First-principles data

At the r2SCAN ΔSCF level, the Hf-O pair (Hf_Al–O_N) in wurtzite aluminum nitride (P6₃mc, No. 186) (charge 0, atom: O with 3 Al at 1.79 to 2.03 Å and 1 Hf at 2.11 Å, part of the defect) (remark: such values missed their lab check) shows an O 1s core-level shift with respect to O_N in the +1 charge state of -2.28 eV, an initial-state contribution to the O 1s core-level shift relative to substitutional O on the N site in charge state +1 of -2.29 eV and an O 1s XPS shift due to final-state effects (referenced to oxygen substituting for nitrogen in the +1 charge state) of 0.01 eV.
According to PBE0-D3(BJ)/SMD//B3LYP-D4, the aqueous reaction HfF₃-OSi(OH)₃ + F⁻ (Hf–O cleavage, Hf silicate cluster model) (3 further explicit waters, etchant at 1 mol/L, a path on which the metal first binds the new group) (remark: this method missed its lab check; the metal has fewer neighbors than in many solids, so may react far more easily than its film; the metal may hold too few waters; ωB97M-V's barriers on metals are below measured ones; forms with a further bridge, which can be much lower, were left out) has a Gibbs free energy barrier at 25 °C (largest rise from the reactants or any preceding minimum) of 56.9 kJ/mol and a log10 of the Eyring rate constant per bond (s⁻¹) at 25 °C and 1 M etchant of 2.8.
At the DFT-PBEsol level, the band of the antisymmetric C-H stretch of CH2 bonded to C and three Ru (one mode per cell) at the reacting site after the step ZnEt* → Zn* + Et* (earlier: ZnEt2 dissociates at its bond to Et) on clean Ru(0001) (1.0 nm² cell) (remark: the product may have lower forms) shows an average bond length for the stretching mode of 1.183 Å.
At the rev-vdW-DF2 level, PH₃ adsorbed on the Rh (100) facet shows a shortest P-Rh distance (adsorbate P, surface Rh) of 2.23 Å and an internal P-H bond length of the adsorbate of 1.42 Å.
According to RPBE, Mo/Al(100), single adatom at a close-packed step (remark: the same calculation in r2SCAN+rVV10 missed its lab check on metal adatoms; a lower site may have been missed; the adatom is metastable, as it's lower once it enters or rearranges the surface; functionals disagree on its spin) has an E_ads(step foot) relative to the gas-phase atom (negative = exothermic) of -3.831 eV.
According to r2SCAN+rVV10, 2H-MoTe₂ (P63/mmc) substitutionally doped with vanadium to 5.4×10²⁰ cm⁻³ (4.17% of the molybdenum sites) (bulk layered crystal, periodic array of neutral dopants, at the undoped r2SCAN+rVV10 lattice, site symmetry -6m2) (remark: not checked against measurements; the moment in the relaxation may come from a coarse k-mesh) has a magnetic moment per impurity atom of 0.70 Bohr magnetons.
According to LAK with a full core hole on r2SCAN geometries, an O atom (neighbours Zn at 1.86 Å (which has 3 O), In at 2.15 Å (6 O), In at 2.17 Å (6 O), In at 2.31 Å (5 O); 2.54 Å from the defect) at an O vacancy (charge 0; the missing O was bonded to 2 In, 1 Ga and 1 Zn; nearest metals Ga at 1.7 Å, In at 2.1 Å, In at 2.4 Å, Zn at 2.7 Å and Zn at 2.9 Å) in amorphous In-Ga-Zn-O (In:Ga:Zn = 2:1:3) (1 eV broadening, energy scale calibrated to ZnO's measured peak) (remark: not checked against measurements; a learned potential made the glass; it may ionize in a larger cell) has an O K-edge XANES peak height (absolute cross section, peak 1 of 3) of 1.10 Mb, an O K-edge XAS intensity at the top of peak 2 of 3 (as a cross section) of 0.56 Mb and an O K-edge XANES peak cross-section (peak 3 of 3) of 0.58 Mb.
According to r2SCAN ΔSCF on HSE06 geometries, an O atom (bonded to 2 Si at 1.62 to 1.63 Å with an angle of 168°; 2.2 Å from the defect's centre; 3.1 Å into the amorphous SiO2 from the interface) at an O vacancy (charge 0; 1.0 Å into the amorphous SiO2 from the interface) in a stack of Si(111) with an overlayer of SiO₂ (remark: atoms' shifts narrowly missed their lab check; one small model of the interface) has an O 1s core-electron binding energy shift (ΔCEBE), zeroed at the interior average of the amorphous SiO₂ film without the defect of -0.33 eV.
At the r2SCAN+rVV10 level, one H2O molecule in glassy La₂Si₂O₇ (at one cell's lowest site, centred 2 Å from the nearest atom of the undisturbed glass, closest contact H to O 1.51 Å) (remark: not checked against measurements; a learned potential made the glass; bonds of the glass change; for the intact gas, which may also react with the glass) shows an energy of solution from the gas phase (negative if energetically favourable) of -1.07 eV and a zero-point energy correction to the solution energy of 0.11 eV.
At the PBEsol on rescaled r2SCAN geometries level, a substrate-free layer, 0.2 nm thick, parallel to the (112̄0) plane of Ni₂Al₃ (P3̄m1, No. 164) (1 atomic layer, 300 K, current along [1-100]) (remark: not checked against measurements) shows a G_ball/W of 3.13 G₀/nm, a Sharvin conductance per unit area of 1.21 ×10¹⁵ S/m², a ballistic conductance per area normalized to the bulk value of 2.00 and a conductivity relative to bulk at the same constant relaxation time of 1.36.
At the TASK level, a P vacancy near the interface of Al2O3 on In-terminated InP(001) (1.9 Å into the InP from interface 2, the lower cation-terminated (001) face of InP against Al2O3, at a site bonded to 4 In) (remark: one site in one model; a metastable level in HSE06; the same calculation in HSE06 missed its lab check) shows an E(-1/-2) − E_V, with E_V of InP of 1.63 eV and an E(-2/-3) − E_V, with E_V of InP of 1.72 eV.
At the r2SCAN+rVV10 level, the reaction Hf-O + NH3 → Hf-NH2 + H-O of one molecule with one Hf-O bond in glassy HfAl₂O₅ (at one 3.89 Å bond picked for a low transition state, with the attacked Hf bonded to 6 O, and the leaving O to 1 Al and 2 Hf at angles of 64°, 67° and 134° to the bond) (remark: a learned potential made the glass; other bonds change too; the attacked bond doesn't fully break; a higher saddle may lie on the way; counted from a lower form of the glass) shows a zero-point energy (ZPE) contribution to the transition state energy, referenced to the isolated molecule and the empty glass of 0.01 eV.